Calculated properties

When Cs2NaTiF6 (space group Fm-3m) is calculated with r²SCAN, the length of lattice vector a is 8.757 Å, the D_calc is 4.458 g cm⁻³, the average nearest-neighbour interatomic distance is 2.252 Å and the closest atom–atom distance is 1.990 Å.
When MgAuAg3 (space group C2/c, monoclinic) is calculated with r²SCAN, the length of lattice vector a is 4.059 Å, the unit-cell parameter b is 21.08 Å and the lattice parameter c is 4.050 Å.
We ran r²SCAN on NbWMo2 (space group P4/mmm, tetragonal) and found that its length of lattice vector a is 4.508 Å and its lattice parameter c is 3.186 Å.
When a Pd-for-Ti substitution (Pd_Ti) in HfNb2TiO8 (space group Cmm2, orthorhombic) (substituted fraction x = 1/4) is calculated with r²SCAN, the length of lattice vector a is 6.752 Å, the unit-cell parameter b is 6.796 Å, the lattice parameter c is 6.222 Å, the ⟨d⟩ from the doped site to its 6 NNs is 2.324 Å and the volume change per atom is 1.106 %.
When Na substituting for Ca in Sr2CaO3 (space group Fddd) (1 in 4) is calculated with r²SCAN, the length of lattice vector a is 7.159 Å, the unit-cell parameter b is 10.12 Å, the lattice parameter c is 21.49 Å, the ⟨d⟩ from the doped site to its 6 NNs is 2.589 Å and the volume change per atom is 0.522 %.
When an Au-for-Nb substitution (Au_Nb) (5-fold site) in Ba2Nb5O9 (space group P4/mmm, tetragonal) (substituted fraction x = 1/10) is calculated with r²SCAN, the length of lattice vector a is 4.246 Å, the lattice parameter c is 12.19 Å and the volume change per atom is 2.743 %.
When TaW2Mo5 (space group I4/mmm, tetragonal) is calculated with r²SCAN, the length of lattice vector a is 6.341 Å, the lattice parameter c is 6.337 Å, the D_calc is 13.40 g cm⁻³, the average nearest-neighbour interatomic distance is 2.745 Å and the average distance from Ta to its 8 nearest neighbors is 2.745 Å.
When In6AlSb7 (space group I-4m2) is calculated with r²SCAN, the length of lattice vector a is 4.594 Å and the lattice parameter c is 45.53 Å.